Relaxed structures from a DFT study of an O vacancy near the interface of nitrided SiO2 on Si(001)

They can include metastable forms and reference structures, such as a clean host or a free molecule. Learned potentials proposed many of the starting structures, and made any amorphous part.

A periodic cell (H10N18O157Si338, charge +2), relaxed in HSE06:
523
Lattice="12.1738 12.1738 0 -12.1738 12.1738 0 0.1774 0.0424 29.7856" pbc="T T T"
O 0.754 5.752 0.166
O -7.299 9.838 0.178
O 4.96 9.762 0.159
O 0.736 17.911 0.184
Si -1.484 11.738 0.337
O -4.952 14.769 0.339
O 7.217 14.773 0.327
Si 10.724 11.762 0.361
Si -10.554 12.484 0.397
Si 1.611 12.463 0.361
O 1.329 3.387 0.641
Si 4.047 5.375 0.602
Si -1.415 7.867 0.596
Si -5.807 10.369 0.619
Si 6.42 10.355 0.639
Si -3.406 15.224 0.607
Si 8.764 15.231 0.576
O 1.311 15.545 0.637
Si 4.027 17.546 0.576
Si -3.686 6.986 0.741
Si 3.505 9.213 0.697
Si -8.742 9.265 0.735
Si -6.385 14.086 0.689
Si 5.785 14.09 0.68
Si -1.349 20.085 0.667
Si -3.628 19.196 0.837
Si 0.075 6.34 1.579
Si 0.091 18.503 1.608
Si 1.422 2.216 1.782
Si -1.232 9.873 1.796
Si -2.38 13.429 1.765
Si 9.797 13.451 1.76
Si 1.419 14.367 1.765
Si -3.563 4.964 1.91
Si 3.785 7.274 1.931
Si -4.821 8.642 1.906
Si 2.434 10.884 1.896
Si -7.303 15.829 1.937
Si 4.858 15.833 1.923
Si -3.545 17.136 1.938
Si 3.766 19.456 1.898
Si -1.208 22.089 1.852
Si 7.388 8.665 1.98
Si -9.74 10.932 1.968
Si -6.066 12.205 2.019
Si 6.109 12.206 2.009
Si -0.526 1.853 3.125
Si -1.611 5.442 3.106
Si 1.842 6.754 3.145
Si -0.522 14.009 3.117
Si -1.596 17.612 3.13
Si -3.002 9.28 3.244
Si 0.613 10.286 3.217
Si -4.144 12.782 3.237
Si 8.031 12.788 3.232
Si -5.425 16.493 3.232
Si 6.74 16.493 3.217
Si 1.856 18.925 3.155
Si -6.605 7.914 3.255
Si 5.583 7.914 3.287
Si 9.203 9.308 3.299
Si -7.929 11.638 3.313
Si 4.231 11.615 3.275
Si -9.084 15.145 3.279
Si 3.084 15.134 3.266
Si 0.621 22.488 3.274
Si -1.116 3.654 4.542
Si 2.435 4.884 4.505
Si -2.316 7.327 4.452
Si 0.053 12.18 4.521
Si 7.38 14.643 4.547
Si -1.105 15.811 4.546
Si 2.44 17.047 4.504
Si -2.3 19.504 4.473
Si 0.048 0.035 4.55
Si -6.02 6.102 4.615
Si 1.253 8.508 4.593
Si -7.268 9.754 4.579
Si 4.899 9.759 4.581
Si -4.787 14.639 4.554
Si -6.013 18.27 4.633
Si 1.263 20.68 4.605
Si -3.589 11.015 4.668
Si 8.587 11.044 4.694
Si -8.466 13.413 4.706
Si 3.701 13.392 4.681
Si -2.965 3.076 5.903
Si 0.667 4.275 5.928
Si 4.274 5.484 5.899
Si -4.141 6.715 5.879
Si -0.571 7.915 5.924
Si -9.076 9.129 5.94
Si 3.088 9.129 5.935
Si -5.442 10.368 5.95
Si 5.571 14.016 5.948
Si -2.957 15.243 5.905
Si 0.674 16.441 5.93
Si 4.277 17.654 5.894
Si -4.133 18.89 5.888
Si -0.558 20.091 5.941
Si 6.724 10.378 5.951
Si -1.73 11.598 5.956
Si 10.443 11.621 5.982
Si -10.329 12.795 5.973
Si 1.843 12.778 5.955
Si -6.593 14.025 5.965
Si 1.264 2.467 7.307
Si -3.572 4.901 7.273
Si 0.048 6.098 7.284
Si 3.692 7.297 7.285
Si -4.793 8.522 7.266
Si 7.375 8.528 7.26
Si -1.151 9.743 7.293
Si 2.474 10.946 7.294
Si -9.697 10.951 7.294
Si -6.026 12.184 7.316
Si 6.141 12.19 7.317
Si -2.359 13.425 7.287
Si 9.81 13.446 7.302
Si 1.269 14.625 7.297
Si 4.916 15.847 7.277
Si -7.255 15.856 7.285
Si -3.564 17.072 7.273
Si 0.054 18.266 7.287
Si 3.696 19.467 7.285
Si -1.149 21.927 7.299
Si -6.633 7.903 8.621
Si 5.539 7.906 8.621
Si -2.982 9.135 8.646
Si 9.183 9.143 8.636
Si -7.869 11.569 8.645
Si 4.302 11.567 8.646
Si -4.179 12.786 8.64
Si 7.985 12.797 8.642
Si 3.097 15.229 8.65
Si -5.418 16.476 8.625
Si 6.749 16.472 8.623
Si -0.551 1.867 8.671
Si 3.097 3.064 8.654
Si -1.762 5.507 8.654
Si 1.872 6.699 8.654
Si 0.672 10.324 8.662
Si -0.549 14.027 8.657
Si -1.759 17.679 8.653
Si 1.875 18.87 8.654
Si 0.675 22.508 8.667
Si -1.144 3.7 10.014
Si 2.505 4.893 10.028
Si -6.027 6.108 10.017
Si 6.149 6.112 10.018
Si -2.375 7.319 10.032
Si 1.263 8.501 10.039
Si -7.274 9.722 9.985
Si 4.902 9.721 9.99
Si -3.593 10.952 10.001
Si 8.575 10.959 9.992
Si 0.063 12.171 9.98
Si -8.489 13.395 9.988
Si 3.688 13.391 9.99
Si -4.803 14.629 9.958
Si 7.362 14.631 9.967
Si -1.138 15.864 9.999
Si 2.506 17.062 10.024
Si -2.387 19.5 10.015
Si 1.259 20.676 10.032
Si 0.063 24.355 9.986
Si -2.987 3.086 11.32
Si -5.446 10.331 11.325
Si 6.73 10.34 11.326
Si -1.745 11.546 11.334
Si 10.418 11.55 11.326
Si -6.643 14.013 11.29
Si 5.525 14.012 11.304
Si -2.975 15.252 11.31
Si 0.684 4.277 11.387
Si 4.326 5.53 11.401
Si -4.205 6.707 11.389
Si -0.555 7.91 11.421
Si 3.085 9.113 11.392
Si -10.298 12.773 11.366
Si 1.875 12.76 11.357
Si 0.68 16.448 11.377
Si 4.324 17.702 11.399
Si -4.203 18.883 11.389
Si -0.577 20.097 11.398
Si 3.082 21.284 11.383
Si -6.101 12.168 12.624
Si 6.072 12.163 12.64
Si -2.336 13.416 12.604
Si 9.825 13.412 12.598
Si 1.311 2.438 12.716
Si -3.593 4.865 12.739
Si -4.844 8.536 12.732
Si 7.35 8.549 12.73
Si -9.762 10.921 12.73
Si 2.421 10.922 12.744
Si 1.317 14.601 12.694
Si -7.194 15.835 12.668
Si 4.982 15.84 12.675
Si -3.579 17.035 12.726
Si 0.035 18.26 12.744
Si 0.065 6.07 12.782
Si 3.708 7.34 12.825
Si -1.167 9.755 12.764
Si 3.701 19.515 12.817
Si -1.183 21.936 12.758
Si -4.218 12.82 13.831
Si 7.954 12.821 13.842
Si -0.54 1.783 14.007
Si -7.919 11.529 14.014
Si 4.256 11.532 14.046
Si -0.518 13.962 14.006
Si -8.976 15.212 14.025
Si 3.182 15.219 14.006
Si -1.766 5.413 14.118
Si -3.021 9.162 14.075
Si 9.154 9.168 14.102
Si -5.393 16.389 14.081
Si 6.766 16.416 14.107
Si -1.765 17.586 14.117
Si 1.815 18.894 14.132
Si 1.863 6.699 14.187
Si -6.617 7.954 14.182
Si 5.564 7.995 14.168
Si 0.626 10.327 14.199
Si 0.604 22.517 14.183
Si -3.649 11.111 15.272
Si 8.513 11.119 15.296
Si -4.772 14.511 15.347
Si 7.404 14.521 15.343
Si -1.155 3.532 15.432
Si 2.572 4.799 15.44
Si -2.409 7.283 15.371
Si -8.447 13.362 15.357
Si 3.747 13.391 15.367
Si -1.119 15.72 15.435
Si 2.503 17.003 15.354
Si -5.95 18.234 15.42
Si -2.391 19.452 15.394
Si -7.232 9.854 15.522
Si 0.014 12.209 15.51
Si 12.166 12.211 15.514
Si 6.144 18.205 15.494
Si 1.185 8.488 15.618
Si 4.943 9.85 15.57
Si 1.171 20.685 15.582
Si -5.566 11.187 16.636
Si -2.069 12.171 16.648
Si -6.441 13.401 16.565
Si 5.745 13.448 16.602
Si -2.782 14.562 16.602
Si 0.831 3.828 16.659
Si 4.305 5.833 16.703
Si -4.272 6.973 16.717
Si 6.603 11.221 16.677
Si 10.094 12.169 16.678
Si -10.339 13.077 16.731
Si 1.856 13.086 16.721
Si 9.354 14.571 16.658
Si 0.861 16.023 16.694
Si 4.141 17.979 16.714
Si -4.263 19.16 16.739
Si 3.183 8.829 16.847
Si 3.173 21.05 16.788
Si -0.833 8.107 16.867
H -1.375 9.496 16.885
Si -0.803 20.262 16.883
H -1.4 21.627 16.925
O -4.953 8.487 17.003
O 7.204 8.482 17.035
O 3.696 19.521 17.011
O 3.709 7.278 17.172
O 1.362 2.394 17.278
O 1.375 14.565 17.266
O 0.544 4.891 17.865
H -6.658 13.905 17.944
O -9.878 12.139 17.997
O 2.327 12.14 17.983
H 5.574 13.999 17.972
O 0.663 17.028 17.96
O -3.055 15.376 18.052
O 9.015 15.382 18.088
N 9.937 11.342 18.232
N -2.243 11.39 18.222
O 4.159 17.313 18.206
N -5.019 10.807 18.312
O 4.724 5.267 18.392
N -9.191 9.474 18.428
O 0.39 10.5 18.408
N 7.157 10.815 18.352
O 0.388 22.631 18.381
Si -5.167 9.105 18.502
Si 7 9.124 18.525
N 2.978 9.482 18.471
Si -10.243 10.779 18.805
Si 1.933 10.816 18.822
Si -3.806 6.697 19.014
O -6.637 8.731 19.019
Si -3.752 11.701 19.043
O 5.533 8.724 19.053
Si 8.456 11.678 19.086
Si -3.831 18.888 19.054
Si -1.048 7.52 19.219
Si -1.02 10.622 19.199
O -4.069 13.311 19.237
Si -1.023 19.653 19.232
Si -1.003 22.756 19.199
O 8.187 13.279 19.285
O -5.433 15.527 19.302
Si 0.727 5.262 19.41
O -4.077 8.288 19.402
O 8.072 8.294 19.436
Si -3.876 14.917 19.361
O -5.061 5.846 19.549
Si 8.366 14.885 19.489
Si -6.165 16.915 19.546
Si 0.761 17.361 19.534
O 0.385 6.829 19.647
Si -8.135 8.713 19.591
Si 4.048 8.798 19.643
N -2.257 6.236 19.668
Si 3.746 17.738 19.72
O -5.06 18.04 19.745
N -2.294 18.411 19.661
O 0.353 18.928 19.731
O 2.292 5.001 19.803
Si 3.725 5.68 19.803
O 6.892 15.47 19.869
O 3.669 19.343 19.92
O 3.668 7.245 20.044
N -1.267 9.064 20.039
O 2.268 17.137 20.075
N -1.243 21.196 20.057
O -0.312 4.382 20.264
O -0.415 16.491 20.256
O -10.229 11.015 20.402
O 1.979 11.085 20.415
O -0.888 11.744 20.384
O 11.319 11.714 20.371
Si 6.504 16.904 20.535
O -3.478 11.197 20.561
O 8.745 11.154 20.598
Si -1.836 4.83 20.687
O 4.835 4.851 20.669
Si -1.916 17.001 20.665
O 4.901 17.077 20.652
N -2.795 3.333 20.775
N -3.048 15.589 20.757
O -8.164 9.581 20.963
O 4.044 9.667 21.004
Si -2.168 11.732 21.381
Si 10.067 11.695 21.399
Si -9.29 10.536 21.624
Si 2.915 10.642 21.652
Si -1.502 9.086 21.775
Si -1.467 21.217 21.793
O 7.278 17.164 21.937
O -2.472 13.154 21.979
O 9.786 13.093 22.053
O -1.675 5.356 22.232
O -1.762 17.533 22.208
O -2.771 8.221 22.258
O -8.727 11.891 22.295
O 3.515 11.985 22.305
Si -3.017 14.632 22.252
Si 9.32 14.607 22.285
O -2.794 20.419 22.289
O 10.47 10.53 22.416
O -1.793 10.565 22.405
O -0.166 8.588 22.543
O -0.192 20.664 22.619
O 2.126 21.847 22.743
O 2.153 9.779 22.771
O -4.451 14.467 23.023
O 7.873 14.491 23.039
O -6.367 12.64 23.07
O 5.895 12.742 23.097
O -1.726 3.006 23.278
O -1.923 15.225 23.267
O -6.552 17.531 23.251
Si -5.17 5.655 23.383
Si -1.167 4.495 23.51
O -4.789 7.225 23.506
Si -1.266 16.676 23.496
O 5.408 17.702 23.481
O 0.454 4.488 23.597
O 7.303 7.513 23.638
Si 0.909 9.183 23.59
Si -7.896 12.417 23.555
Si 4.36 12.517 23.561
O 0.338 16.589 23.617
Si 0.912 21.294 23.628
Si -3.483 8.171 23.722
Si -3.446 20.516 23.766
O 2.928 5.352 23.959
Si -5.233 13.377 23.962
Si 7.011 13.5 24.003
O 2.828 17.447 24.016
O -8.369 13.865 24.156
O 3.856 13.934 24.182
Si -5.476 18.337 24.173
O -3.822 9.648 24.323
O 8.419 9.825 24.307
Si 4.452 5.245 24.377
O -4.385 4.816 24.531
O 1.357 7.944 24.531
O -4.239 12.259 24.503
O 0.355 10.323 24.57
O 7.975 12.395 24.632
Si 4.314 17.631 24.635
O 1.367 20.102 24.612
O 0.382 22.495 24.56
Si 1.588 4.705 24.706
H -2.581 7.51 24.658
O -8.027 11.336 24.745
O 4.265 11.369 24.707
Si 1.505 16.822 24.712
H -2.612 19.803 24.729
O -1.796 5.01 24.896
O -4.513 17.306 24.898
O -1.901 17.258 24.861
Si -3.468 11.004 25.149
O -1.912 11.444 25.089
O 10.346 11.533 25.128
O 5.277 6.629 25.16
Si 8.784 11.139 25.197
O -6.029 14.057 25.235
O 6.181 14.22 25.23
O -7.498 16.178 25.331
Si -7.581 14.542 25.42
Si 4.613 14.669 25.446
O 1.966 3.387 25.537
O 4.595 16.286 25.49
O 4.481 18.991 25.491
Si -3.203 4.651 25.634
O 1.852 15.492 25.552
O 1.134 5.726 25.831
Si -0.544 10.929 25.755
Si -3.173 16.949 25.797
O 0.984 17.831 25.838
Si -0.453 23.153 25.761
Si 0.813 7.282 25.905
O -6.811 9.386 25.949
O 5.472 9.395 25.895
Si 0.852 19.407 25.977
Si 4.436 10.666 26.128
O -0.753 7.433 26.191
Si -7.833 10.634 26.174
O 9.047 15.336 26.266
O -3.164 15.432 26.331
O -0.704 19.671 26.291
Si 5.45 7.862 26.387
Si -6.929 7.847 26.482
O -11.764 12.119 26.501
O 0.308 12.062 26.513
O 3.084 9.95 26.655
O -9.203 9.975 26.743
O -3.851 10.822 26.704
O 8.4 10.837 26.729
O -3.439 5.672 26.838
O -5.463 7.312 26.81
O 6.889 7.419 26.872
O -0.936 9.863 26.893
N 3.767 14.246 26.905
N -8.4 14.254 26.909
O -0.826 22.121 26.939
O -3.224 17.958 27.033
Si 2.303 2.991 27.087
Si 2.275 15.13 27.078
O 1.582 7.886 27.17
O -7.369 11.772 27.247
O 4.858 11.77 27.238
O 1.696 19.92 27.238
O 4.189 7.648 27.339
O -3.008 8.217 27.254
Si -1.409 8.396 27.317
O -2.897 20.517 27.418
Si -1.289 20.67 27.413
Si -4.044 7.002 27.494
O -1.382 13.733 27.46
O 10.802 13.692 27.48
Si 2.902 8.648 27.599
Si -2.788 14.49 27.623
Si 9.401 14.472 27.604
Si -3.893 19.283 27.641
O 1.136 2.104 27.703
O 1.152 14.199 27.724
Si 0.082 0.899 27.775
Si 0.045 13.05 27.77
H -4.912 13.572 27.823
O 4.282 20.093 27.782
Si 2.859 20.879 27.755
N -3.948 13.269 27.853
N 8.246 13.256 27.899
H 7.281 13.554 27.877
Si 4.205 13.043 28.05
O 2.368 4.29 28.067
Si -3.744 11.592 28.126
Si -7.972 13.046 28.068
O 2.314 16.434 28.059
Si 8.476 11.588 28.164
O -0.871 8.057 28.785
O -2.631 3.336 28.856
O -2.314 11.378 28.882
O 9.896 11.36 28.924
O -2.629 15.503 28.889
O -0.744 20.337 28.877
O -4.874 10.895 29.047
O 2.943 12.595 28.959
O -9.241 12.651 28.985
O -6.827 13.673 29.02
O 5.342 13.66 29.019
O -4.229 6.773 29.066
O 2.781 9.002 29.141
O 7.346 10.856 29.057
H 5.121 5.641 29.222
H 5.109 17.788 29.201
O -4.226 19.043 29.173
N 0.197 12.312 29.348
O 2.566 21.332 29.261
N 0.225 0.166 29.358
Si 2.11 4.703 29.64
Si 2.085 16.861 29.627
